Simulation summary

Compound & System & Functional & Remark & Result \\
\hline
gallium zinc oxide (amorphous, 5 Ga per 1 Zn) & Ga atom (neighbours O at 1.83, 1.94, 1.98 and 2.20 Å; H at 1.55 Å; nearest metal Ga at 3.00 Å; 1.55 Å from the defect) at interstitial H (charge -1; as H on metal; nearest metals Ga at 1.5 Å, Ga at 2.4 Å, Ga at 2.6 Å, Ga at 3.0 Å and Ga at 3.1 Å) & r²SCAN & not checked against measurements; a learned potential made the glass; usually not the lowest form at this charge; without the cell's charged background, about 0.2 eV higher per unit of positive charge; with the core hole its sign may differ & Ga 1s binding energy shift in the initial-state approximation, relative to the Ga mean in the pristine film -0.62 eV; initial-state ΔBE(Ga 1s) vs. the same atom without the defect -0.56 eV \\
amorphous In-Ga-Zn oxide (In:Ga:Zn = 1:2:1) & Ga atom (bonded to 4 O; 3.69 Å from the defect) at an O vacancy (charge 0; the missing O was bonded to 1 In, 1 Ga and 1 Zn; nearest metals Ga at 1.7 Å, In at 1.8 Å, Zn at 1.9 Å, Ga at 3.7 Å and In at 4.0 Å) & r²SCAN & not checked against measurements; a learned potential made the glass; with the core hole its sign may differ & Ga 1s binding energy shift in the initial-state approximation, relative to the Ga mean in the pristine film -0.18 eV; initial-state ΔBE(Ga 1s) vs. the same atom without the defect 0.15 eV \\
a-InGaZnO$_{4}$ cooled at a rate of 3 × 10¹² K/s & Ga atom (bonded to 4 O; 3.71 Å from the defect) at an O vacancy (charge +2; the missing O was bonded to 2 Ga and 2 Zn; nearest metals Ga at 2.1 Å, Zn at 2.2 Å, Zn at 2.3 Å, Ga at 2.4 Å and In at 3.4 Å) & r²SCAN & not checked against measurements; a learned potential made the glass; without the cell's charged background, about 0.2 eV higher per unit of positive charge; with the core hole its sign may differ & Ga 1s binding energy shift in the initial-state approximation, relative to the Ga mean in the pristine film 0.39 eV; initial-state ΔBE(Ga 1s) vs. the same atom without the defect 0.25 eV \\
gallium zinc oxide (amorphous, 1 Ga per 2 Zn) & Ga atom (bonded to 4 O; 3.43 Å from the defect) at an O vacancy (charge 0; the missing O was bonded to 4 Zn; nearest metals Zn at 1.7 Å, Zn at 1.8 Å, Zn at 2.0 Å, Zn at 3.1 Å and Zn at 3.3 Å) & r²SCAN & not checked against measurements; a learned potential made the glass; with the core hole its sign may differ & Ga 1s binding energy shift in the initial-state approximation, relative to the Ga mean in the pristine film 0.24 eV; initial-state ΔBE(Ga 1s) vs. the same atom without the defect -0.18 eV \\
amorphous oxide with a metal composition of In:Ga:Zn = 1:4:1 & Ga atom (bonded to 6 O; 3.30 Å from the defect) at interstitial H (charge -1; as H on metal; nearest metals Ga at 1.6 Å, Ga at 1.6 Å, Ga at 2.5 Å, Ga at 3.1 Å and Ga at 3.3 Å) & r²SCAN & not checked against measurements; a learned potential made the glass; usually not the lowest form at this charge; includes a lasting rearrangement of the glass; without the cell's charged background, about 0.2 eV higher per unit of positive charge; with the core hole its sign may differ & Ga 1s binding energy shift in the initial-state approximation, relative to the Ga mean in the pristine film -0.75 eV; initial-state ΔBE(Ga 1s) vs. the same atom without the defect -0.14 eV \\
amorphous oxide with a metal composition of In:Ga:Zn = 1:3:2 & Ga atom (bonded to 5 O; 2.36 Å from the defect) at an O vacancy holding one H (charge +1; as H on metal; the missing O was bonded to 1 Ga and 3 Zn; nearest metals Zn at 1.9 Å, Zn at 1.9 Å, Ga at 2.4 Å, Zn at 3.0 Å and Ga at 3.4 Å) & r²SCAN & not checked against measurements; a learned potential made the glass; without the cell's charged background, about 0.2 eV higher per unit of positive charge; with the core hole its sign may differ & Ga 1s binding energy shift in the initial-state approximation, relative to the Ga mean in the pristine film 0.08 eV; initial-state ΔBE(Ga 1s) vs. the same atom without the defect 0.30 eV \\
gallium zinc oxide (amorphous, 1 Ga per 1 Zn) & Ga atom (bonded to 4 O; 3.73 Å from the defect) at an O vacancy (charge +2; the missing O was bonded to 2 Ga and 1 Zn; nearest metals Zn at 2.1 Å, Ga at 2.1 Å, Ga at 2.5 Å, Ga at 3.1 Å and Ga at 3.7 Å) & r²SCAN & not checked against measurements; a learned potential made the glass; includes a lasting rearrangement of the glass; without the cell's charged background, about 0.2 eV higher per unit of positive charge; with the core hole its sign may differ & Ga 1s binding energy shift in the initial-state approximation, relative to the Ga mean in the pristine film -0.25 eV; initial-state ΔBE(Ga 1s) vs. the same atom without the defect -0.28 eV \\
amorphous oxide with a metal composition of In:Ga:Zn = 2:1:3 & Ga atom (neighbours O at 1.87, 1.93, 1.95, 1.96 and 1.98 Å; nearest metal Zn at 2.87 Å), quenched structure 3, no defects & r²SCAN & not checked against measurements; a learned potential made the glass & Ga 1s binding energy shift in the initial-state approximation, relative to the Ga mean in the pristine film -0.17 eV \\
indium gallium oxide (amorphous, 1 In per 5 Ga) & Ga atom (bonded to 4 O; 3.77 Å from the defect) at interstitial H (charge -1; as H on metal; nearest metals In at 1.8 Å, Ga at 2.5 Å, Ga at 2.7 Å, Ga at 2.9 Å and Ga at 3.0 Å) & r²SCAN & not checked against measurements; a learned potential made the glass; usually not the lowest form at this charge; without the cell's charged background, about 0.2 eV higher per unit of positive charge; with the core hole its sign may differ & Ga 1s binding energy shift in the initial-state approximation, relative to the Ga mean in the pristine film 0.07 eV; initial-state ΔBE(Ga 1s) vs. the same atom without the defect -0.02 eV \\
amorphous In-Ga-Zn oxide (In:Ga:Zn = 2:3:1) & Ga atom (bonded to 4 O; 2.45 Å from the defect) at interstitial H (charge -1; as a hydroxyl; nearest metals Ga at 2.4 Å, Ga at 2.5 Å, In at 2.6 Å, Ga at 2.8 Å and In at 3.2 Å) & r²SCAN & not checked against measurements; a learned potential made the glass; the structure isn't a minimum in HSE06; metals trap two of the electrons, and in HSE06 such forms are almost never as stable as charge +1; without the cell's charged background, about 0.2 eV higher per unit of positive charge; with the core hole its sign may differ & Ga 1s binding energy shift in the initial-state approximation, relative to the Ga mean in the pristine film 0.29 eV; initial-state ΔBE(Ga 1s) vs. the same atom without the defect 0.43 eV \\
amorphous-phase Ga$_{2}$O$_{3}$ & Ga atom (neighbours O at 1.82, 1.85 and 1.87 Å; H at 1.54 Å; nearest metal Ga at 3.08 Å; 1.54 Å from the defect) at an O vacancy holding one H (charge +1; as H on metal; the missing O was bonded to 3 Ga; nearest metals Ga at 1.8 Å, Ga at 2.1 Å, Ga at 2.4 Å, Ga at 3.2 Å and Ga at 3.5 Å) & r²SCAN & not checked against measurements; a learned potential made the glass; without the cell's charged background, about 0.2 eV higher per unit of positive charge; with the core hole its sign may differ & Ga 1s binding energy shift in the initial-state approximation, relative to the Ga mean in the pristine film 0.08 eV; initial-state ΔBE(Ga 1s) vs. the same atom without the defect -0.07 eV \\
gallium zinc oxide (amorphous, 2 Ga per 1 Zn) & Ga atom (bonded to 4 O; 2.60 Å from the defect) at an O vacancy holding one H (charge -1; as H on metal; the missing O was bonded to 3 Ga; nearest metals Ga at 1.5 Å, Ga at 1.7 Å, Ga at 2.1 Å, Zn at 3.6 Å and Ga at 3.6 Å) & r²SCAN & not checked against measurements; a learned potential made the glass; metals trap two of the electrons; without the cell's charged background, about 0.2 eV higher per unit of positive charge; with the core hole its sign may differ & Ga 1s binding energy shift in the initial-state approximation, relative to the Ga mean in the pristine film -0.18 eV; initial-state ΔBE(Ga 1s) vs. the same atom without the defect -0.07 eV \\
amorphous In-Ga oxide (In:Ga = 1:2) & Ga atom (bonded to 4 O; 2.79 Å from the defect) at an O vacancy (charge 0; the missing O was bonded to 3 Ga; nearest metals Ga at 1.5 Å, In at 2.2 Å, Ga at 2.8 Å, Ga at 2.9 Å and Ga at 3.4 Å) & r²SCAN & not checked against measurements; a learned potential made the glass; with the core hole its sign may differ & Ga 1s binding energy shift in the initial-state approximation, relative to the Ga mean in the pristine film 0.03 eV; initial-state ΔBE(Ga 1s) vs. the same atom without the defect 0.02 eV \\